Simulation summary

## amorphous In-Ga-Zn oxide (In:Ga:Zn = 2:2:1), O atom (bonded to 3 In at 2.05 to 2.14 Å), defect-free, quenched sample 2
HSE06 on r2SCAN geometries results
remark: such values missed their lab check; a learned potential made the glass
¹⁷O NMR quadrupolar coupling parameter C_Q: 3.46 MHz

## tetragonal Al4Ca in I4/mmm, tetragonal, exactly stoichiometric
r2SCAN + transition-state theory with r2SCAN vibrations results
remark: this method missed its lab check on diffusion in compounds; a lower path may exist
Ea(Al, ∥ c, 300 °C) for net transport, non-tracer: 1.00 eV
log10 of the mass-transport (non-tracer) diffusion coefficient of Al along the c axis in cm²/s at 100 °C: -16.2
log10 of the mass-transport (non-tracer) diffusion coefficient of Al along the c axis in cm²/s at 300 °C: -11.6
log10 of the mass-transport (non-tracer) diffusion coefficient of Al along the c axis in cm²/s at 400 °C: -10.2
Arrhenius pre-exponential term for net Al transport diffusivity along [001], not tracer diffusivity: 0.002 cm²/s
Va of D_Al parallel to the c-axis (net-transport diffusivity, not tracer): -0.05 atomic volumes

## beta-Pd2As, relaxed using the r2SCAN functional
PBEsol + Boltzmann transport with a constant mean free path results
remark: not checked against measurements
Δρ⊥/ρ0 (orbital, averaged over three axes, Bλ = 100 T·nm): 1.9 %
Δρ⊥/ρ0 (orbital, averaged over three axes, Bλ = 1000 T·nm): 54 %
relative resistivity change from orbital motion in a longitudinal magnetic field, averaged over three axes at Bℓ = 100 T nm: 0.73 %
relative resistivity change from orbital motion in a longitudinal magnetic field, averaged over three axes at Bℓ = 1000 T nm: 11 %

## gas-phase dissociative ionization e⁻ + BCl3(SMe2) → BCl2(SMe2) + Cl⁺ + 2 e⁻
CCSD(T)//ωB97X-D3(BJ) results
remark: not checked against measurements
0 K thermochemical threshold energy: 17.66 eV

## gaseous SnMe2(NMe2), name: (dimethylamido)dimethyltin
ωB97M-V//ωB97X-D3(BJ) results
energy change of the cation on relaxation from the neutral geometry: -0.89 eV
anion relaxation energy (E_relaxed − E_neutral geometry): -0.56 eV

## monoclinic AuAl in P21/m, monoclinic, off-stoichiometric, +0.2 at.% Al, cell angle beta = 92 deg
PBEsol + transition-state theory with r2SCAN vibrations results
remark: the same calculation in r2SCAN missed its lab check on diffusion in compounds; a lower path may exist
Arrhenius activation energy at 300 °C of the net-transport (not tracer) diffusivity of Al (across (001)): 1.79 eV
log10 of the net-transport (not tracer) diffusivity of Al in cm²/s at 100 °C (across (001)): -27.0
log10 of the net-transport (not tracer) diffusivity of Al in cm²/s at 300 °C (across (001)): -19.2
log10 of the net-transport (not tracer) diffusivity of Al in cm²/s at 400 °C (across (001)): -16.6

## InGaZnO4 in a low-density amorphous state at 5.24 g/cm³, O atom (bonded to 1 In and 2 Ga at 1.81 to 2.20 Å), melt-quench model no. 4, without defects
r2SCAN with semicore states results
remark: such values missed their lab check; a learned potential made the glass
¹⁷O NMR quadrupolar coupling parameter C_Q: 5.29 MHz

## electron-induced heterolytic cleavage RuO4 → RuO3⁺ + O⁻ in the gas phase
r2SCAN-D4//ωB97X-D3(BJ) results
remark: not checked against measurements; the double hybrid and the other functionals disagree
0 K thermochemical threshold energy: 13.65 eV

## aqueous In-O scission with H2SO4 as the etching species (In(OH)2(H2O)-OIn(OH)2(H2O) cluster for In2O3), reactants plus 3 explicit H2O, preformed etchant complex conc. 1 M, incoming group attaches to the metal first
PBE0-D3(BJ)/SMD//B3LYP-D4 results
remark: this method missed its lab check; includes the metal's uptake of water; the metal may hold too few waters; forms with a further bridge, which can be much lower, were left out
ΔGPC relative to isolated reactants (T = 25 °C): -100.2 kJ mol⁻¹

## amorphous indium gallium zinc oxide with an atomic ratio of In:Ga:Zn = 4:1:1, O atom (bonded to 3 In; 3.09 Å from the defect) at an O vacancy holding one H (charge +1; as H on metal; the missing O was bonded to 3 In and 1 Zn; nearest metals Zn at 1.9 Å, In at 2.1 Å, In at 2.2 Å, In at 2.4 Å and In at 3.6 Å)
HSE06 on r2SCAN geometries results
remark: such values missed their lab check; a learned potential made the glass
¹⁷O NMR quadrupolar coupling parameter C_Q: 5.29 MHz

## adsorbed Pd monomer on clean θ-TaN(0001) (Ta-terminated)
transition-state theory on r2SCAN+rVV10 with rev-vdW-DF2's prefactor results
remark: this method missed its lab check on barriers; the program warned about an electronic state; the slab's magnetism may be an artefact
single-path hopping rate in the most favorable direction at 25 °C: 510000 s⁻¹
single-path hopping rate in the most favorable direction at 100 °C: 1.1e+07 s⁻¹
single-path hopping rate in the most favorable direction at 250 °C: 3.8e+08 s⁻¹
single-path hopping rate in the most favorable direction at 400 °C: 2.7e+09 s⁻¹

## elemental silicon, Zn–Fe defect pair (Zn_Si–Fe_i), charge -1, spin 3/2, about C3v symmetry, nucleus: Si with 4 Si at 2.34 to 2.39 Å and 1 Fe at 2.46 Å, 2.46 Å from the atom with the most spin, mean of 3 alike
hybrid DFT (HSE06) results
remark: the isotropic part lacks core polarization
Fermi-contact hyperfine coupling a for silicon-29: -3.05 MHz
²⁹Si anisotropic hyperfine parameter b (with A∥ = a + 2b): 1.00 MHz